Calculated properties

Within HSE06@PBE, the (11-20) surface of Ba2PCl (R-3m) (9.2 Å film) is found to have an ionisation energy of 3.43 eV.